DFT results

At the derived from AMSET without the carriers' screening of phonons (r²SCAN's bands fitted to HSE06's, with spin-orbit coupling), and from the phonons' Boltzmann equation (r²SCAN) level, Zn2AuGaTe4 (I-42m) (temperature: 600, bands: hse06, carriers: holes, doping: 19) shows a peak p-type ZT at 600 K with the lattice thermal conductivity scaled from 300 K of 0.96. At the r²SCAN+U level, Mg₁₅CoO₁₆ (P4/mmm) shows a magnetic moment per atom of 0.0 μB per atom. According to AMSET without the carriers' screening of phonons (r²SCAN's bands fitted to HSE06's, with spin-orbit coupling), La₃CuO₆ (P2/m) has a POP share of the total hole scattering rate at 600 K (pure crystal) of 98 %, a best-to-worst-axis S²σ ratio at 600 K from AMSET, at the hole concentration that maximises the best-axis S²σ of 4.6, a maximum p-type power factor along the best axis at 600 K from AMSET of 4.6 μW/(cm K²), an AMSET electrical conductivity at 600 K for a hole concentration of 10¹⁹ cm⁻³ of 1 S/cm and a μh (p = 10¹⁹ cm⁻³, 600 K, AMSET) of 1 cm2/V·s. At the DFT-r2SCAN level, Ni₂Te (Pnma) shows a magnetic moment per atom of 0.0 μB per atom. At the r²SCAN+U level, the (010) surface of RbMnHfF7 (Cmcm) shows a γ_surf of 0.3 J/m^2. At the DFT-HSE06 level, Ca3Zr2O7 (Cmcm) shows a calculated Eg^dir of 5.05 eV. At the r²SCAN+U+rVV10 level, SnVF8 (Pmna) shows a cell volume per atom of 13 Å3/atom. At the r²SCAN+rVV10 level, Ag₂ZnSiTe₄ (I-4) shows a density ρ of 5.80 g/cm³, a decomposition energy (negative if stable) of 1 meV per atom and a cohesive energy per atom of 3.05 eV atom⁻¹. At the DFT-r2SCAN level, PtHfO₄ (Imma) shows an E_form of -2.2 eV atom⁻¹. According to DFT-PBEsol, kagome CsTi₃Bi₅ has a ρel-ph (T = 300 K, lowest-resistivity direction) of 17.85 μΩ-cm, a ρ_max/ρ_min over crystal directions of 26.03, a phonon contribution to the electrical resistivity at 77 K (Ziman formula) of 4.56 μΩ-cm, a phonon-limited (1/ρ)(dρ/dT) at T = 300 K of 0.360 % per K, a Drude relaxation time at 300 K of 12.3 fs and a Drude plasma frequency ωp from PBEsol of 3.89 eV. According to G0W0 with spin-orbit coupling, garnet-type Ca₃In₂Si₃O₁₂ has a calculated energy band gap of 6.7 eV. At the DFT-r2SCAN level, La3YO6 (R-3) shows a density ρ of 5.71 g/cm³, a decomposition energy (negative if stable) of 4 meV per atom and a cohesive energy per atom of 7.02 eV atom⁻¹.